Cl₄F₂Rb₂Ta in C2/m, No. 12 by HSE06 hybrid DFT => calculated Eg^dir 2.48 eV